Calculated properties

At the r2SCAN+rVV10 level, one cesium atom on an unsupported 1H-WSe2 monolayer with two neighbouring columns of selenium removed (at the energy maximum along the penetration reaction coordinate) shows a perpendicular distance from the mid-plane of the sheet of 1.00 angstrom, a Bader charge of Cs of 0.66 e, a site-projected moment of Cs (Hirshfeld scheme) of 0.01 μ_B, a total spin magnetic moment of 1 μ_B, a d_min(Cs–W) of 2.95 angstrom and a d_min(Cs–Se) of 3.11 angstrom. At the r2SCAN+rVV10 level, Li on free-standing pristine graphene under +2% biaxial strain (tensile) (at the energy maximum along the penetration reaction coordinate) shows a perpendicular distance from the mid-plane of the sheet of 0.00 angstrom, a Bader charge of Li of 0.79 e, a d_min(Li–C) of 1.57 angstrom and an energy penalty for distorting the sheet of 1.75 eV. According to r2SCAN+rVV10, single V atom on freestanding monolayer 1H-MoSe2 with one Mo and its six coordinating Se atoms removed (at the minimum-energy position) has a perpendicular distance from the mid-plane of the sheet of 0.00 angstrom, a Bader charge of V of 1.14 e, a site-projected moment of V (Hirshfeld scheme) of 1.40 μ_B, a total spin magnetic moment of 1 μ_B, a d_min(V–Se) of 2.51 angstrom and a d_min(V–Mo) of 2.62 angstrom. At the r2SCAN+rVV10 level, single V atom on freestanding 1T-TiS2 monolayer with two S vacancies at nearest sites on opposite faces (in its adsorbed configuration) (remark: this method missed its lab check) shows a perpendicular distance from the mid-plane of the sheet of 2.03 angstrom. According to r2SCAN+rVV10, one Ta atom on free-standing pristine monolayer h-BN, at 6% biaxial tension (in its adsorbed configuration) (remark: this method missed its lab check) has a perpendicular distance from the mid-plane of the sheet of 1.82 angstrom. At the r2SCAN+rVV10 level, a lone Zn atom on free-standing trigonal-prismatic (1H) monolayer MoS2 with two O replacing the stacked S pair of one column (in its adsorbed configuration) (remark: this method missed its lab check) shows a perpendicular distance from the mid-plane of the sheet of 3.51 angstrom. According to r2SCAN+rVV10, one O atom on free-standing graphene with a single C vacancy whose 3 rim atoms are replaced by N (in the landing configuration) has a perpendicular distance to the sheet mid-plane of 1.42 angstrom, a Bader charge on O of -0.44 e, a magnetic moment of O inside the projector-augmented-wave sphere of 0.29 μ_B, a shortest distance between the guest O and the N atoms of the sheet of 1.26 angstrom, a largest shift in position of a sheet atom of 0.89 angstrom and a net magnetic moment of 1 μ_B. At the r2SCAN+rVV10 level, one In atom on free-standing pristine monolayer h-BN, at 6% biaxial tension (where it lands) (remark: this method missed its lab check) shows a perpendicular distance from the mid-plane of the sheet of 2.78 angstrom. At the r2SCAN+rVV10 level, one Nb atom on free-standing monolayer 1H-MoS2 with Nb in place of one Mo (where it lands) (remark: this method missed its lab check) shows a perpendicular distance from the mid-plane of the sheet of 3.04 angstrom. According to r2SCAN+rVV10, Na on free-standing pristine 1L 1H-WSe2 under +6% biaxial strain (tensile) (in its adsorbed configuration) (remark: this method missed its lab check) has a perpendicular distance from the mid-plane of the sheet of 3.60 angstrom. According to r2SCAN+rVV10, one Mn atom on free-standing pristine monolayer h-BN, at 6% biaxial tension (at the energy maximum along the penetration reaction coordinate) has a perpendicular distance from the mid-plane of the sheet of 0.00 angstrom, a Bader charge of Mn of 0.95 e, a site-projected moment of Mn (Hirshfeld scheme) of 2.98 μ_B, a total spin magnetic moment of 3 μ_B, a d_min(Mn–N) of 1.93 angstrom and a d_min(Mn–B) of 1.99 angstrom. According to r2SCAN+rVV10, one F atom on free-standing monolayer h-BN with a single B vacancy whose 3 rim atoms are replaced by O (in the landing configuration) has a perpendicular distance to the sheet mid-plane of 1.79 angstrom, a Bader charge on F of -0.84 e, a magnetic moment of F inside the projector-augmented-wave sphere of 0.03 μ_B, a shortest distance between the guest F and the B atoms of the sheet of 1.42 angstrom, a largest shift in position of a sheet atom of 0.74 angstrom and a net magnetic moment of 1 μ_B. At the r2SCAN+rVV10 level, graphene (free-standing) with a six-atom, single-ring hole whose 6 rim atoms each bear one H, plus one C atom (at a site where it displaces an atom of the sheet) (remark: bonds of the sheet break open) shows a perpendicular distance to the sheet mid-plane of 0.00 angstrom, a distance to the centre of the defect measured parallel to the sheet of 1.58 angstrom, a shortest distance between the guest C and the H atoms of the sheet of 1.10 angstrom and a shortest distance from the guest C to the sheet's C of 1.58 Å. At the r2SCAN+rVV10 level, one Ne atom on free-standing monolayer 1H-MoS2 with a vacancy of one Mo and all its six S neighbours (in the physisorbed state) shows a perpendicular distance to the sheet mid-plane of 2.86 angstrom, a distance to the centre of the defect measured parallel to the sheet of 0.05 angstrom, a Bader charge on Ne of -0.02 e, a shortest distance between the guest Ne and the S atoms of the sheet of 3.59 angstrom, a shortest distance between the guest Ne and the Mo atoms of the sheet of 4.18 angstrom and a largest shift in position of a sheet atom of 0.00 angstrom. At the r2SCAN+rVV10 level, one Br atom on free-standing graphene with a divacancy (in the landing configuration) shows a perpendicular distance to the sheet mid-plane of 2.29 angstrom, a Bader charge on Br of -0.20 e, a magnetic moment of Br inside the projector-augmented-wave sphere of 0.00 μ_B, a shortest distance between the guest Br and the C atoms of the sheet of 2.12 angstrom and a largest shift in position of a sheet atom of 0.33 angstrom. According to r2SCAN+rVV10, one Ca atom on free-standing monolayer 1H-WS2 with a vacancy of one W and all its six S neighbours (at the transition state for passing through) has a perpendicular distance from the mid-plane of the sheet of 0.00 angstrom, a Bader charge of Ca of 1.35 e, a site-projected moment of Ca (Hirshfeld scheme) of 0.23 μ_B, a total spin magnetic moment of 4 μ_B, a d_min(Ca–W) of 3.08 angstrom and an energy penalty for distorting the sheet of 0.09 eV. According to r2SCAN+rVV10, Sr adatom on free-standing 1H-MoTe2 monolayer with a Mo monovacancy (at the energy maximum along the penetration reaction coordinate) has a perpendicular distance from the mid-plane of the sheet of 2.22 angstrom, a Bader charge of Sr of 1.41 e, a site-projected moment of Sr (Hirshfeld scheme) of 0.00 μ_B, a total spin magnetic moment of 2 μ_B, a d_min(Sr–Te) of 2.89 angstrom and an energy penalty for distorting the sheet of 2.59 eV. At the r2SCAN+rVV10 level, Sn adatom on free-standing 1H-MoTe2 monolayer with a Mo monovacancy (at the minimum-energy position) shows a perpendicular distance from the mid-plane of the sheet of 0.00 angstrom, a Bader charge of Sn of 0.86 e, a site-projected moment of Sn (Hirshfeld scheme) of 0.00 μ_B, a total spin magnetic moment of 0.0 μ_B and a d_min(Sn–Te) of 2.89 angstrom. At the r2SCAN+rVV10 level, one H atom on free-standing monolayer h-BN with a six-atom hole (one ring) whose 6 rim atoms each carry one H (in the landing configuration) shows a perpendicular distance to the sheet mid-plane of 0.86 angstrom, a Bader charge on H of -0.39 e, a magnetic moment of H inside the projector-augmented-wave sphere of 0.14 μ_B, a shortest distance between the guest H and the B atoms of the sheet of 1.27 angstrom, a largest shift in position of a sheet atom of 0.97 angstrom and a net magnetic moment of 1 μ_B. According to r2SCAN+rVV10, atomic hydrogen (one atom) on free-standing pristine ML 1H-WS2 (in the landing configuration) has a perpendicular distance to the sheet mid-plane of 2.67 angstrom, a Bader charge on H of 0.00 e, a magnetic moment of H inside the projector-augmented-wave sphere of 0.08 μ_B, a shortest distance between the guest H and the S atoms of the sheet of 1.41 angstrom, a largest shift in position of a sheet atom of 0.19 angstrom and a net magnetic moment of 1 μ_B. According to r2SCAN+rVV10, Cr on free-standing pristine graphene under +2% biaxial strain (tensile) (at the energy maximum along the penetration reaction coordinate) has a perpendicular distance from the mid-plane of the sheet of 0.25 angstrom, a Bader charge of Cr of 1.33 e, a site-projected moment of Cr (Hirshfeld scheme) of 2.43 μ_B, a total spin magnetic moment of 2 μ_B, a d_min(Cr–C) of 1.87 angstrom and an energy penalty for distorting the sheet of 12.68 eV. According to r2SCAN+rVV10, one Cl atom on free-standing pristine graphene (at the transition state for passing through) (remark: bonds of the sheet break open) has a perpendicular distance to the sheet mid-plane of 0.55 angstrom, a Bader charge on Cl of -0.10 e, a magnetic moment of Cl inside the projector-augmented-wave sphere of 0.08 μ_B, a shortest distance between the guest Cl and the C atoms of the sheet of 1.65 angstrom, a largest shift in position of a sheet atom of 2.75 angstrom and a ΔE_def of the membrane of 14.86 eV.